DFT results

- Sn3GeO8 (space group Cm, no. 8), V_Sn^× (site 2 of 3), simulation box of 36 atoms: HSE06 (remark: doubtful) calculated largest eigenvalue gap in the neighborhood of the Fermi level 1.242 eV
- ScTi7In2C4P2 (space group P3m1, no. 156), intermediate defect pair: PBEsol (remark: doubtful: the cell, or its vacuum, may be too small for this result) pair association energy (negative favors association) 0.303 eV
- Mg5LaAg4 (space group P4/mmm, no. 123), (110)-oriented surface, 9.3 Å thick film: r²SCAN surface energy σ 0.9 J m-2
- Ti3GaC (space group Cmmm, no. 65), V_Ti^× (site 3 of 3), simulation box of 30 atoms: AM05 average DOS within approximately ±0.4 eV of the Fermi level 0.704 states/eV per atom
- In2AlSb3 (space group Cmc2_1, no. 36), (100)-oriented surface, 8.9 Å thick film: HSE06 average DOS within approximately ±0.2 eV of the Fermi level 0.276 states/eV per atom
- CsUHfTe5 (space group Pmma, no. 51): r²SCAN calculated VBM–CBM gap 0.0 eV
- ZrPdSi (space group P-62m, no. 189), (10-10)-oriented surface, 22.8 Å thick film: PBEsol calculated VBM–CBM gap 0.0 eV
- SiO2 (space group P1, no. 1): r²SCAN calculated VBM–CBM gap 6.5 eV; vs experiment: SiO2 (phase not stated): band gap = 9.0 eV (indirect)
- Bi2O2Se (space group C2/c): SevenNet-l3i5+D3(BJ) (machine-learned potential) B0 71 GPa
- CsHgTlCl6 (space group P312, no. 149), Ga_Tl, 1/6 substitution: r²SCAN lattice parameter along the a axis 6.823 angstrom, c-axis length 7.809 angstrom, ⟨dNN⟩ (dopant site, 6-fold coordination) 2.385 angstrom, volume change per atom -1.342 %
- ZrTa2N4 (space group Cmcm, no. 63), As_N (next to 4 Ta), with 12.5% arsenic: r²SCAN average DOS within approximately ±0.4 eV of the Fermi level 0.160 states/eV per atom
- CoZnSb (space group F-43m, no. 216), Pb_Sb, 1/8 substitution: WC average DOS within approximately ±0.4 eV of the Fermi level 0.753 states/eV per atom
- TiAu2Zn2 (space group Cmcm, no. 63), (110)-oriented surface, 8.2 Å thick film: HSE06 work function φ 4.2 eV
- K6ZnCdH10 (space group I-42m): PBEsol+D3 average electron effective mass 0.54 mₑ
- Mg14GaSn (space group P4/mmm, no. 123), O_i^×, 32-site supercell, all Δμ = 0 relative to the elemental phases: BLYP (remark: doubtful: it includes the strain energy of another functional's geometry) formation energy E_f -4.4 eV
- Pt2Ni (space group I4/mmm, no. 139): r²SCAN volume per atom 14 Å3/atom
- Fe3Co (space group Cmmm, no. 65): LDA average DOS within approximately ±0.4 eV of the Fermi level 0.611 states/eV per atom, spin polarization near the Fermi level -20.68 %, max. atomic spin moment ms 2.682 μB
- Ti5In2Sb (space group I4/mmm): PBEsol average DOS within approximately ±0.4 eV of the Fermi level 0.933 states/eV per atom
- TiMnRhGe (space group F-43m): PBEsol+DMFT largest long-lived d-shell local moment in the paramagnetic state 0.125 μB, largest instantaneous d-shell moment m_inst 1.796 μB
- Y6RuRh5 (space group Cmmm), neutral Ru-on-Y antisite (next to 6 Rh and 2 Ru), 36-atom cell, from the pure elements: r2SCAN+SOC (remark: doubtful: it includes the strain energy of another functional's geometry) formation energy E_f 3.5 eV
- HfTiGaC (space group P-3m1, no. 164), B_C (next to 6 Ti), 1/8 substitution: PBEsol substitution energy E_sub 1.3 eV
- YRuIrSi2 (space group I-4m2, no. 119), Pd_Ru, with 11.1% palladium: r²SCAN lattice parameter along the a axis 4.105 angstrom, c-axis length 9.771 angstrom, ⟨dNN⟩ (dopant site, 4-fold coordination) 2.458 angstrom, volume change per atom 0.095 %
- La2Y2BiSb (space group Imma, no. 74): r²SCAN mean separation ⟨d⟩ between antimony and its 9 closest neighbors 3.348 angstrom
- InB2P2As (space group P3m1, no. 156): PET-OMAD-S (machine-learned potential) ΔHf 0.1 eV atom⁻¹